Simulation summary

NaLiSe (space group Pnma)
functional: r²SCAN
static relative permittivity: 9.5

CeTeCl (space group P4/nmm), at 300 K
functional: r2SCAN+rVV10
grain-interior phonon thermal conductivity parallel to a at 100 nm grain size: 3.5 W m⁻¹ K⁻¹
intragranular κ_lat along the b axis (grain size 100 nm): 3.5 W m⁻¹ K⁻¹
c-axis lattice thermal conductivity of a single 100 nm grain: 2.3 W m⁻¹ K⁻¹

RbMnO4 (space group Pnma), positive charge carriers (holes)
functional: r2SCAN with spin–orbit coupling
remark: The holes are so heavy that they may hop rather than move in bands, which the calculation assumes
S (600 K, doping 1e+18 cm⁻³): 835 μV/K
S (600 K, doping 1e+19 cm⁻³): 636 μV/K
S (600 K, doping 1e+20 cm⁻³): 438 μV/K
S (600 K, doping 1e+21 cm⁻³): 244 μV/K

BeSe (space group P42/mnm), n-type carriers
functional: r2SCAN with spin–orbit coupling
S (300 K, doping 1e+18 cm⁻³): -451 μV/K
S (300 K, doping 1e+19 cm⁻³): -257 μV/K
S (300 K, doping 1e+20 cm⁻³): -94 μV/K
S (300 K, doping 1e+21 cm⁻³): -30 μV/K

alpha-Zn2V2O7 (space group C2/c)
functional: r²SCAN
ω_max: 997 cm-1
highest zone-center longitudinal optical phonon frequency: 997 cm-1
arithmetic mean of the phonon frequencies: 383 cm-1
Debye temperature θ_D from the average phonon frequency: 734 K
largest gap in the phonon spectrum: 144 cm-1
E_ZPE: 71.1 meV/atom

ScInO3 (space group R-3), at 600 K
functional: r²SCAN
frequency ω at which the normalized cumulative κ_L reaches 50%: 67 cm-1
frequency ω at which the normalized cumulative κ_L reaches 90%: 197 cm-1

CaMn2O2(PO4)2 (space group Fddd)
functional: r2SCAN+U and HSE06
optical dielectric constant: 5.15
ε_ion: 17.9
optical refractive index: 2.27
birefringence: 0.543
sub-bandgap reflectance: 0.151
optical polarizability: 21.9 Å³ per formula unit

Y3TaO7 (space group P-1), at 300 K
functional: r²SCAN
grain-interior phonon thermal conductivity parallel to a at 100 nm grain size: 2.2 W m⁻¹ K⁻¹
intragranular κ_lat along the b axis (grain size 100 nm): 2.2 W m⁻¹ K⁻¹
c-axis lattice thermal conductivity of a single 100 nm grain: 2.5 W m⁻¹ K⁻¹